Computed values

compound  system  functional  remark  result
Si(100)-(2×1), with one OH and one H on each dimer, and every OH on the same side of the row  surface O atom (bonded to H and Si, and to Hf of the adsorbate; level with the adsorbate-free surface's top heavy atom; one of 2 alike) beside intact adsorbed HfCl4, coverage 0.85 per nm²  r2SCAN ΔSCF on r2SCAN+rVV10 geometries  its lab check passed, but had no case like this  binding energy Eb of the oxygen 1s level with respect to the vacuum level of the surface without adsorbates (calibrated to one measured line) 537.21 eV
amorphous SiO2 with 4.1 OH per nm²  surface O atom (bonded to H and Si, and to Al of the adsorbate; donating an H bond to O; 0.1 Å below the adsorbate-free surface's top heavy atom) beside intact adsorbed AlMe2Cl, coverage 0.69 per nm²  PBEsol ΔSCF on r2SCAN+rVV10 geometries  its lab check passed, but had no case like this; one small patch, and a learned potential made the glass; the surface is metastable, as it has a lower form  binding energy Eb of the oxygen 1s level with respect to the vacuum level of the surface without adsorbates (calibrated to one measured line) 538.90 eV; O 1s core-level shift with respect to the substrate line 0.74 eV
amorphous Al2O3 sandwiched between TaN(001) electrodes with 4.8 additional O atoms/nm²  O atom (bonded to 3 Al at 1.74 to 1.84 Å; 4.3 Å into the amorphous Al2O3 from the electrode's outer plane) in a stack  LAK ΔSCF on r2SCAN geometries  atoms' shifts narrowly missed their lab check; one small model of the interface; the stack has a lower, rebuilt form; the oxide's binding energies are probably too high  Fermi-level-referenced O 1s binding energy (calibrated with one measured line) 531.47 eV
(3OH + H2O)/AlN(0001) with one adsorbate on each top-layer Al  surface O atom (bonded to 2 H and Al; donating an H bond to Cl, donating an H bond to O; 0.1 Å below the adsorbate-free surface's top heavy atom) beside reacted HfCl4 (split into Cl3Hf (on O) and Cl (with no bond to the surface)), coverage 1.00 per nm²  HSE06 ΔSCF on r2SCAN+rVV10 geometries  its lab check passed, but had no case like this; the slab has an unscreened polarization field; the surface is metastable, as it has a lower form; the slab's own field lowers the top's lines by roughly 0.55 eV against the substrate's; other products may be lower  binding energy Eb of the oxygen 1s level with respect to the vacuum level of the surface without adsorbates (calibrated to one measured line) 537.09 eV
o-phase Hf0.5Zr0.5O2 with W(001) top and bottom electrodes and 6.0 added O per nm²  O atom (bonded to 2 W at 2.07 to 2.54 Å and 2 Zr at 2.09 to 2.18 Å; 1.7 Å into the orthorhombic Hf0.5Zr0.5O2 from the electrode's outer plane that the polarization points towards) in a stack  r2SCAN ΔSCF  atoms' shifts narrowly missed their lab check; one small model of the interface; the stack has a lower, rebuilt form; the oxide's binding energies are probably too high  Fermi-level-referenced O 1s binding energy (calibrated with one measured line) 530.67 eV
bare m-HfO2(-111) surface  surface O atom (bonded to 2 Hf, and to Mo of the adsorbate; 0.2 Å above the adsorbate-free surface's top heavy atom) beside reacted MoF6 (split into F5Mo (on Hf and O) and F (on Hf)), coverage 0.76 per nm²  r2SCAN ΔSCF on r2SCAN+rVV10 geometries  its lab check passed, but had no case like this; other products may be lower; less sure, as electrons probably drifted into a level that the hole pulls down  binding energy Eb of the oxygen 1s level with respect to the vacuum level of the surface without adsorbates (calibrated to one measured line) 537.11 eV; O 1s core-level shift with respect to the substrate line 1.63 eV; final-state (screening) contribution to the O 1s binding energy shift from the substrate line -0.13 eV
bare NiAl(110)  O atom (bonded to H and C, and to Al of the surface) of intact adsorbed EtOH, coverage 1.08 per nm²  PBEsol ΔSCF on r2SCAN+rVV10 geometries  its lab check passed, but had no case like this  O 1s XPS peak position on a Fermi-referenced binding-energy scale calibrated with one measured line 533.89 eV
amorphous Al2O3 capacitor with W(110) electrodes and 6.2 excess O atoms per nm²  O atom (bonded to 3 W at 2.04 to 2.20 Å; 1.3 Å outside the electrode's outer plane) in a stack  LAK ΔSCF on r2SCAN geometries  atoms' shifts narrowly missed their lab check; one small model of the interface; the stack has a lower, rebuilt form; the oxide's binding energies are probably too high  Fermi-level-referenced O 1s binding energy (calibrated with one measured line) 530.63 eV
ZrO2 on SiO2/Si(001)  mean line of the regular O atoms inside the amorphous SiO2 on the channel's lower face in a stack  PBEsol ΔSCF on HSE06 geometries  one small model of the interface; includes this model's interface dipole  depth of the O 1s core level below the Si valence band maximum, calibrated using one measured XPS peak 532.43 eV
bare Cu(111) surface  O atom (bonded to C, and to Cu of the surface) of intact adsorbed acetic acid, coverage 1.14 per nm²  PBEsol ΔSCF on r2SCAN+rVV10 geometries  -  O 1s XPS peak position on a Fermi-referenced binding-energy scale calibrated with one measured line 532.16 eV
Si0.5Ge0.5(100)-(2×1) with the dangling bond of every dimer atom saturated by one H  O atom (in OH; bonded to H, and to Si of the surface; one of 2 alike) of reacted H2O2 (split into 2 × OH (on Si)), coverage 0.82 per nm²  r2SCAN ΔSCF on r2SCAN+rVV10 geometries  one random arrangement of the alloy; other products may be lower  binding energy Eb of the oxygen 1s level with respect to the vacuum level of the surface without adsorbates (calibrated to one measured line) 536.68 eV
hydroxyl-covered (0001) face of alpha-Al2O3 bearing 15.3 bridged OH groups per square nanometre  surface O atom (bonded to 2 H and 2 Al; donating 3 H bonds to O, donating an H bond to S; level with the adsorbate-free surface's top heavy atom) beside reacted MeSO3H (split into CH3O3S (with no bond to the surface) and H (on O)), coverage 0.73 per nm²  HSE06 ΔSCF on r2SCAN+rVV10 geometries  its lab check passed, but had no case like this; other products may be lower  binding energy Eb of the oxygen 1s level with respect to the vacuum level of the surface without adsorbates (calibrated to one measured line) 537.56 eV; O 1s core-level shift with respect to the substrate line 3.40 eV
orthorhombic Hf0.5Zr0.5O2 between TiN(111) electrodes with 5.6 more O per nm²  O atom (bonded to 2 Hf at 2.14 to 2.29 Å and 3 Ti at 2.17 to 2.47 Å; 1.5 Å outside the electrode's outer plane that the polarization points towards) in a stack  r2SCAN ΔSCF  atoms' shifts narrowly missed their lab check; one small model of the interface; the oxide has a head-to-head domain wall; the oxide's binding energies are probably too high  Fermi-level-referenced O 1s binding energy (calibrated with one measured line) 531.78 eV
bare MgO(100)  surface O atom (bonded to 5 Mg, and to In of the adsorbate; 0.2 Å above the adsorbate-free surface's top heavy atom) beside intact adsorbed InMe3, coverage 0.71 per nm²  HSE06 ΔSCF on r2SCAN+rVV10 geometries  its lab check passed, but had no case like this  binding energy Eb of the oxygen 1s level with respect to the vacuum level of the surface without adsorbates (calibrated to one measured line) 534.04 eV; O 1s core-level shift with respect to the substrate line 0.35 eV
clean RuAl(110) slab  O atom (bonded to H and C, and to Ru of the surface) of intact adsorbed acetic acid, coverage 1.00 per nm²  RPBE ΔSCF on r2SCAN+rVV10 geometries  its lab check passed, but had no case like this  O 1s XPS peak position on a Fermi-referenced binding-energy scale calibrated with one measured line 533.17 eV
hydroxylated monoclinic ZrO2(-111), with 4.5 bridging OH per nm²  O atom (in HO2; bonded to O, and to 2 Zr of the surface; accepting an H bond from O) of reacted H2O2 (split into HO2 (on Zr) and H (on O)), coverage 0.75 per nm²  r2SCAN ΔSCF on r2SCAN+rVV10 geometries  its lab check passed, but had no case like this; other products may be lower; less sure, as electrons probably drifted into a level that the hole pulls down  binding energy Eb of the oxygen 1s level with respect to the vacuum level of the surface without adsorbates (calibrated to one measured line) 536.90 eV; O 1s core-level shift with respect to the substrate line 2.24 eV; final-state (screening) contribution to the O 1s binding energy shift from the substrate line 0.55 eV